First-principles data

Bi2InSbS2Te4 [Pm]; optB88-vdW (remark: doubtful: it includes the strain energy of another functional's geometry); energy of mixing ΔE_mix (reference states: BiSbSTe2 and BiInSTe2, both in space group R3m): -5.997 meV/atom